DFT results

We ran r²SCAN+rVV10 on SnAg₃Ba₂Sb₄ (P4̄m2, #115) and found that its total DOS at the Fermi energy calculated with SOC is 0.19 per eV per atom. We ran r²SCAN+rVV10 on MnNi₃Se₈ (R3̄m, #166) and found that its closest Ni–Se contact distance is 2.37 Å and its closest Mn–Se contact distance is 2.44 Å. We ran r²SCAN+U on HfPuK₂O₆ (Fm3̄m, #225) and found that its absolute value of the nuclear quadrupole coupling constant of hafnium is 40.5 MHz, its Hf NQR frequency ν_NQR (highest line) is 8.68 MHz, its zz component of the O electric-field-gradient tensor in its principal axis system is 4.13 ×10²¹ V/m², its ηQ(O) is 0.44, its absolute value of the nuclear quadrupole coupling constant of oxygen is 2.56 MHz and its O NQR frequency ν_NQR (highest line) is 0.740 MHz. We ran DFT (r2SCAN) on IrRhY₂ (P4/mmm, #123) and found that its interband ε2 at 0.5 eV is 85, its interband ε2 at 0.75 eV is 56, its interband ε2 at 1 eV is 33, its interband ε2 at 1.25 eV is 22, its interband ε2 at 1.5 eV is 15 and its interband ε2 at 2 eV is 9.0. We ran DFT (r2SCAN) on Hf9Mo4Si (P63/mmc) and found that its total DOS at the Fermi energy calculated with SOC is 0.60 per eV per atom. When C26H28CoN6O8 (P-1) is calculated with r²SCAN+rVV10, the hull distance is 176 meV atom⁻¹, the atomization energy per atom is 4.97 eV atom⁻¹ and the ρ is 1.58 g/cc. We ran DFT (r2SCAN) on NiLa₂N (Cmcm, #63) and found that its N 2p PDOS per atom integrated over occupied states is 3.9 and its mean energy of the filled nitrogen 2p states measured from the Fermi level is -2.72 eV. We ran DFT (r2SCAN) on Cu₃Y₅ (P4/mmm, #123) and found that its shear modulus is 30.7 GPa, its Young modulus is 78.4 GPa, its Poisson coefficient is 0.28, its ρ is 5.45 g/cc, its incompressibility K is 58.8 GPa and its AU is 0.01. When KHCO₂ (Cmcm, #63) is calculated with DFT (r2SCAN), the hull distance is 96 meV atom⁻¹, the atomization energy per atom is 4.67 eV atom⁻¹ and the ρ is 2.04 g/cc. We ran hybrid DFT (HSE06) on Na2CrCl6 (P21/c) and found that its size of the largest magnetic moment inside any chromium atomic sphere is 2.07 μB. When MgErTlBr₆ (P3̄1c, #163) is calculated with r²SCAN+rVV10, the m* of holes parallel to the (001) plane is 1.1 m_e and the mh* along c is 0.64 m_e. We ran DFT (r2SCAN) on LaPtIn3 (I4mm) and found that its ρ × λ (worst axis) is 18.7 ×10⁻¹⁶ Ω m². When Bi₆AtO₁₂ (R3̄, #148) is calculated with r²SCAN+rVV10, the average electron effective mass is 5.40 m_e. When Pd₅GeP (P4/mmm, #123) is calculated with DFT (r2SCAN), the plasma energy is 4.23 eV, the rms band velocity at the Fermi level is 5.08 ×10⁵ m/s, the ρ0 × λ is 15.1 ×10⁻¹⁶ Ω m², the minimum plasma energy ħω_p is 4.12 eV, the ħω_p (max) is 4.45 eV and the ρλ product along the best axis is 15.0 ×10⁻¹⁶ Ω m². We ran DFT (r2SCAN) on MnNbB (Pmma, #51) and found that its ⟨V_Bader⟩(Nb) is 12.7 Å^3, its ⟨V_Bader⟩(Mn) is 11.5 Å^3 and its ⟨V_Bader⟩(B) is 10.2 Å^3. When ZnPdYCa (Amm2, #38) is calculated with DFT (r2SCAN), the zz component of the Pd electric-field-gradient tensor in its principal axis system is 7.98 ×10²¹ V/m², the ηQ(Pd) is 0.22, the absolute value of the nuclear quadrupole coupling constant of palladium is 127 MHz, the Pd NQR frequency ν_NQR (highest line) is 37.9 MHz, the zz component of the Zn electric-field-gradient tensor in its principal axis system is 4.65 ×10²¹ V/m² and the ηQ(Zn) is 0.81.